{"compound": "NbNi6Ga", "space_group": "P4/mmm", "method": "DFT-PBEsol", "bulk modulus B0 [GPa]": 220}
{"compound": "hexagonal Al3P2As", "space_group": "No. 186", "method": "PET-MAD-S 1.6+D3(BJ) (machine-learned potential)", "bulk modulus B0 [GPa]": 79}